Computed values

Ti4BN3 [Pm-3m] was studied in r²SCAN (remark: without LO-TO splitting), where its highest Γ-point phonon frequency equals 659 1/cm.
Within HSE06+D3(BJ), AgGeSeS2 [C2/m] (+3% biaxial strain in the (001) plane, other dimensions held) is found to have an electronic density of states near the Fermi level (within about 0.2 eV) of 0.428 states/eV per atom, a strain energy per atom of 10.25 meV/atom and an avg. in-plane stress (+ = tension) of 2.310 GPa.
monoclinic ordered HfTa0.5Nb0.5S2Se2 [No. 12] was studied in LDA (remark: doubtful: it includes the strain energy of another functional's geometry), where its formation energy from the elements equals -1.22 eV atom⁻¹.
orthorhombic MnPd2PtO6 [No. 65] (-0.75% biaxial strain in the (001) plane) was studied in GGA-PBEsol, where its electronic density of states near the Fermi level (within about 0.2 eV) equals 0.386 states/eV per atom, its spin polarization ratio near the Fermi energy equals -37.10 %, its highest spin moment of any atom equals 3.489 μ_B, its strain energy per atom equals 0.603 meV/atom and its avg. in-plane stress (+ = tension) equals -1.259 GPa.
Within r2SCAN50, trigonal ordered Ga0.75Al0.25P0.5As0.5 [No. 156] is found to have a theoretical direct band gap of 4.139 eV.
Within HSE, monoclinic HfSn2PtS8 [No. 12] (+1.5% biaxial strain in the (100) plane) is found to have a longest Sn bond length in the first coordination shell of 2.602 angstrom and a (100) out-of-plane strain of -1.273 %.
Within r2SCAN-L, monoclinic MgBeZn4Se2Te4 [No. 8] is found to have a formation energy from the elements of -0.68 eV atom⁻¹.
rhombohedral CaCd2Zn2Te5 [No. 160] was studied in PET-OMAD-S (machine-learned potential), where its formation energy from the elements equals -0.54 eV atom⁻¹.
Within r²SCAN, monoclinic ordered LaSn0.75Ge0.25 [No. 8] is found to have an electronic density of states near the Fermi level (within about 0.4 eV) of 0.721 states/eV per atom, a frequency of the highest optical mode at Γ in the computed cell of 151.6 1/cm and a ΔE_mix vs. Cmcm LaSn and Cmcm LaGe of 19.01 meV/atom.
Within r²SCAN, monoclinic Cs4BiSb3N4 [No. 8] is found to have a formation energy from the elements of -0.32 eV atom⁻¹.
trigonal Ba3Ga3Ge2SbO14 [No. 150] was studied in r²SCAN, where its mean atomic volume equals 14.6 Å^3/atom.
Within GGA-PBEsol, GaBP2 [R3m] (+3% biaxial strain in the (0001) plane) is found to have a strain energy per atom of 20.13 meV/atom and an avg. in-plane stress (+ = tension) of 6.571 GPa.
tetragonal BaCa2SiO5 [No. 111] was studied in GGA-PBEsol (remark: doubtful: the cell and its end members may not have kept one structure), where its ΔE_mix vs. P-43m Ba3SiO5 and P-43m Ca3SiO5 equals 63.62 meV/atom.
Within GGA-PBEsol, MoRh2 [Cmcm] (on the lattice of MoPd2) is found to have a λe-ph of 0.541 and an electronic mean free path ℓ at room temperature of 3.616 nm.
Within GGA-PBEsol, rhombohedral ordered Sn0.75Si0.25O2 [No. 148] is found to have an elastic-constant Debye temperature TD of 625.4 K.
cubic gallium vanadate [No. 227] was studied in HSE (remark: without LO-TO splitting), where its highest Γ-point phonon frequency equals 1013 1/cm.